With r²SCAN, we obtain for LaNiPRhSb in P4/nmm, No. 129 a nearest neighbours (Ni–P) of 2.24 Å, a nearest neighbours (Rh–P) of 2.50 Å, a nearest neighbours (Ni–Sb) of 2.60 Å and a nearest neighbours (La–Rh) of 3.16 Å.
Calculations on BaCaF in P4/nmm, No. 129 with r2SCAN+rVV10 yield a nearest neighbours (Ca–F) of 2.34 Å and a nearest neighbours (Ba–Ba) of 3.94 Å.
With r²SCAN, we obtain for Ni3Se4 in P-1, No. 2 a nearest neighbours (Ni–Se) of 2.35 Å.
With r²SCAN, we obtain for Cs2O6Se2Sr in R-3m, No. 166 a nearest neighbours (Se–O) of 1.70 Å, a nearest neighbours (Sr–O) of 2.53 Å and a nearest neighbours (Cs–O) of 3.26 Å.
Calculations on Br5In2LiZn in Cmc21, No. 36 with r2SCAN+rVV10 yield a nearest neighbours (Zn–Br) of 2.37 Å, a nearest neighbours (Li–Br) of 2.59 Å and a nearest neighbours (In–Br) of 3.06 Å.
Calculations on GaNi3Sn4Y2 in P-4m2, No. 115 with r²SCAN yield a nearest neighbours (Ni–Sn) of 2.45 Å, a nearest neighbours (Ga–Sn) of 2.65 Å and a nearest neighbours (Y–Ni) of 3.22 Å.
With r²SCAN, we obtain for Al2Ca5Sn5 in C2/m, No. 12 a nearest neighbours (Al–Sn) of 2.73 Å, a nearest neighbours (Ca–Al) of 3.12 Å, a nearest neighbours (Sn–Sn) of 3.15 Å and a nearest neighbours (Ca–Sn) of 3.22 Å.
Calculations on H6Li3Tc in Pnnm, No. 58 with r²SCAN yield a nearest neighbours (Tc–H) of 1.77 Å and a nearest neighbours (Li–H) of 1.80 Å.
Calculations on Cu2O in I41/amd, No. 141 with r²SCAN yield a nearest neighbours (Cu–O) of 1.87 Å.
With r²SCAN, we obtain for MgRh4Sb3Sr2 in P-4m2, No. 115 a nearest neighbours (Rh–Sb) of 2.61 Å, a nearest neighbours (Mg–Rh) of 2.65 Å and a nearest neighbours (Sr–Rh) of 3.38 Å.
With r²SCAN, we obtain for CaLaCuZn in F-43m a nearest neighbours (Ca–Cu) of 3.16 Å, a nearest neighbours (Ca–Zn) of 3.16 Å and a nearest neighbours (La–Cu) of 3.16 Å.
Calculations on BiGaPt6 in P4/mmm, No. 123 with r²SCAN yield a nearest neighbours (Pt–Ga) of 2.74 Å, a nearest neighbours (Pt–Pt) of 2.74 Å and a nearest neighbours (Pt–Bi) of 2.85 Å.